DFT-PBEsol predicts that Ni<sub>3</sub>PdSi<sub>2</sub>Ti<sub>2</sub> [Pmm2, no. 25] has an electronic DOS in a window of about ±0.2 eV centered on the Fermi energy of 0.547 states/eV per atom. DFT-PBEsol gives N<sub>5</sub>Ti<sub>4</sub>Zr [Immm, no. 71] (at 6 GPa) an electronic DOS in a window of about ±0.2 eV centered on the Fermi energy of 0.382 states/eV per atom. DFT-PBEsol predicts that Ni6GaAl [P4/mmm] (at 1.5 GPa) has an electronic DOS in a window of about ±0.2 eV centered on the Fermi energy of 0.904 states/eV per atom, a DOS spin polarization near E<sub>F</sub> of -39.20 % and a maximum local spin moment of 0.245 μB. DFT-PBEsol predicts that Cu2NiSnS4 [I-4] has an electronic DOS in a window of about ±0.2 eV centered on the Fermi energy of 0.707 states/eV per atom, a DOS spin polarization near E<sub>F</sub> of -13.20 % and a maximum local spin moment of 0.322 μB. DFT (LDA) predicts that FeNi<sub>2</sub>Rh [Fm-3m, no. 225] (at the lattice parameters of FeCoNi<sub>2</sub>) has an electronic DOS in a window of about ±0.2 eV centered on the Fermi energy of 1.594 states/eV per atom, an average Fermi velocity of 2.235 10⁵ m/s, a DOS spin polarization near E<sub>F</sub> of 9.93 % and a maximum local spin moment of 2.257 μB. vdW-DF gives ZnAl4 [Ccce] (remark: doubtful: the k-mesh, or the interpolation on it, may be too coarse) an electronic DOS in a window of about ±0.2 eV centered on the Fermi energy of 0.415 states/eV per atom. DFT-PBE predicts that CaPb<sub>2</sub>Zn<sub>2</sub> [P4/nmm, no. 129] has an electronic DOS in a window of about ±0.2 eV centered on the Fermi energy of 0.291 states/eV per atom. DFT-r2SCAN predicts that CN<sub>4</sub>Ti<sub>5</sub> [I4/m, no. 87] (+1.6% (001) biaxial strain, out-of-plane dimension fixed) has an electronic DOS in a window of about ±0.2 eV centered on the Fermi energy of 0.398 states/eV per atom, a total energy per atom referenced to zero strain of 9.613 meV atom⁻¹ and an average in-plane stress (σ<sub>xx</sub> + σ<sub>yy</sub>)/2 (tensile > 0) of 10.06 GPa. DFT-PBEsol predicts that PbSi3C3Sn [Cm] has an electronic DOS in a window of about ±0.2 eV centered on the Fermi energy of 0.242 states/eV per atom. DFT-PBE gives W3Ta5 [P2/m] (+3% shear strain between [001] and [010]) an electronic DOS in a window of about ±0.2 eV centered on the Fermi energy of 0.795 states/eV per atom, a total energy per atom referenced to zero strain of 4.027 meV atom⁻¹ and a shear stress component of 2.417 GPa. DFT (LDA) predicts that Cu2NiSn [Cmcm] (-0.5% biaxial strain in the (001) plane) has an electronic DOS in a window of about ±0.2 eV centered on the Fermi energy of 0.414 states/eV per atom, a total energy per atom referenced to zero strain of 0.535 meV atom⁻¹ and an average in-plane stress (σ<sub>xx</sub> + σ<sub>yy</sub>)/2 (tensile > 0) of -1.163 GPa. DFT-PBEsol predicts that PbTe<sub>2</sub>Zn [R-3m, no. 166] has an electronic DOS in a window of about ±0.2 eV centered on the Fermi energy of 0.164 states/eV per atom, an average Fermi velocity of 5.901 10⁵ m/s, a G<sub>VRH</sub> of 22.49 GPa, a modulus of elasticity (Hill average) of 59.05 GPa, an elastic stiffness constant C<sub>11</sub> of 76.26 GPa and an elastic stiffness constant C<sub>12</sub> of 38.07 GPa. MS2 gives AgTa<sub>3</sub>W<sub>4</sub> [Pm, no. 6] an electronic DOS in a window of about ±0.2 eV centered on the Fermi energy of 0.714 states/eV per atom. DFT (LDA) gives GeNi<sub>2</sub>Si [P2<sub>1</sub>/m, no. 11] (biaxially strained by +2.4% in the (001) plane) an electronic DOS in a window of about ±0.2 eV centered on the Fermi energy of 0.266 states/eV per atom. DFT-PBE predicts that AgBiEu [P6<sub>3</sub>/mmc, no. 194] (biaxially strained by +2% in the (0001) plane) (remark: doubtful) has an electronic DOS in a window of about ±0.2 eV centered on the Fermi energy of 0.172 states/eV per atom and a DOS spin polarization near E<sub>F</sub> of 41.07 %. DFT-PBE predicts that C54 titanium disilicide [Fddd, no. 70] (biaxially strained by -1.5% in the (010) plane) has an electronic DOS in a window of about ±0.2 eV centered on the Fermi energy of 0.362 states/eV per atom, a total energy per atom referenced to zero strain of 9.021 meV atom⁻¹ and an average in-plane stress (σ<sub>xx</sub> + σ<sub>yy</sub>)/2 (tensile > 0) of -7.088 GPa.